Computed values

With HSE, we obtain for monoclinic AgB<sub>2</sub>AsO<sub>6</sub> [C2/c, no. 15] a theoretical electronic band gap of 3.4 eV.
With HSE, we obtain for NaAgMoCl6 [P-31c] a theoretical electronic band gap of 1.3 eV.